Calculated properties

Within r2SCAN+rVV10, tetragonal Mo5Si3(101)/orthorhombic FeP2(010) (remark: this method failed a lab check: work of separation) is found to have a work of separation per unit area of 3.23 J/m^2.